Within SevenNet-l3i5 (machine-learned potential), Pt$_{4}$Si$_{5}$Ge$_{3}$ [P$\bar{4}$3m, #215] is found to have a bulk modulus K of 145 GPa.
Within BEEF-vdW, the Ca-Mg-Bi compound CaMgBi [I4/mmm, #139] is found to have a bulk modulus K of 35 GPa.
Ba$_{3}$Be$_{2}$As$_{4}$ (barium beryllium arsenide) [C2/m, #12] was studied in PET-MAD-S 1.6 (machine-learned potential), where its bulk modulus K equals 41 GPa.
Within PET-MAD-S 1.6 (machine-learned potential), NbW$_{2}$C (niobium tungsten carbide) [Cmcm, #63] is found to have a bulk modulus K of 259 GPa.
WCu4 [I4/mmm] was studied in MACE-MPA-0 (machine-learned potential), where its bulk modulus K equals 159 GPa.
Cd$_{2}$Hg$_{2}$ZnTe$_{5}$ (cadmium mercury zinc telluride) [R3m, #160] was studied in PET-OMat-S (machine-learned potential), where its bulk modulus K equals 34 GPa.
TaGeAs [P3$_{2}$12, #153] was studied in DFT (PBEsol), where its bulk modulus K equals 158 GPa.
Y$_{4}$AsBiSb$_{2}$ [Cmmm, #65] was studied in DFT (PBEsol), where its bulk modulus K equals 68 GPa.
HfSnPtSe3S3 [P1] was studied in rVV10, where its bulk modulus K equals 34 GPa.
SrCu2Al [R-3m] was studied in vdW-DF2, where its bulk modulus K equals 50 GPa.
the Mg-Sc-Ta compound Mg$_{3}$Sc$_{4}$Ta [P4/mmm, #123] was studied in DFT (PBEsol), where its bulk modulus K equals 59 GPa.
Within PET-MAD-S 1.6 (machine-learned potential), In$_{6}$P$_{3}$As$_{2}$Sb [P$\bar{4}$m2, #115] is found to have a bulk modulus K of 58 GPa.
Within DFT (PBEsol), the Cr-Mo-Ru compound CrMo$_{3}$Ru$_{2}$ [R$\bar{3}$m, #166] is found to have a bulk modulus K of 267 GPa.
Within PET-OMAD-S (machine-learned potential), RbTlSe (rubidium thallium selenide) [R3m, #160] is found to have a bulk modulus K of 16 GPa.
Pb$_{3}$Hf$_{2}$SnO$_{9}$ (lead hafnium tin oxide) [P3m1, #156] was studied in MACE-MPA-0 (machine-learned potential), where its bulk modulus K equals 130 GPa.
Within HISS, CaRuN (calcium ruthenium nitride) [P4$_{2}$/mmc, #131] is found to have a bulk modulus K of 137 GPa.
the Hf-Ni-Zn compound HfNiZn$_{2}$ [F$\bar{4}$3m, #216] was studied in HSE06 hybrid DFT, where its bulk modulus K equals 132 GPa.
Au2InSn3 [P-4m2] was studied in DFT (PBEsol), where its bulk modulus K equals 77 GPa.
ordered Cd0.25Zn0.75Se0.25Te0.25S0.5 [Amm2] was studied in PET-MAD-S 1.6 (machine-learned potential), where its bulk modulus K equals 59 GPa.
Within DFT (PBEsol), Ca2RhNiZn [Imm2] is found to have a bulk modulus K of 76 GPa.
Within PET-OMAD-S (machine-learned potential), Hf$_{3}$InN (hafnium indium nitride) [Pmmm, #47] is found to have a bulk modulus K of 127 GPa.
Ba2MgCrO6 [Fm-3m] was studied in PET-MAD-S 1.6 (machine-learned potential), where its bulk modulus K equals 137 GPa.
Within MACE-MPA-0 (machine-learned potential), Ba$_{2}$PbV$_{6}$O$_{18}$ (barium lead vanadium oxide) [C222, #21] is found to have a bulk modulus K of 48 GPa.
Within DFT (PBEsol), VAg [Pmma] is found to have a bulk modulus K of 162 GPa.